Calculated properties

Li on Ca's site in Sr2CaMoO6 (P21/c) was studied in r2SCAN with HSE06 band edges, where its unpaired electrons (charge +1) equals 0.00, its unpaired electrons (charge 0) equals 1 and its unpaired electrons (charge -1) equals 0.00.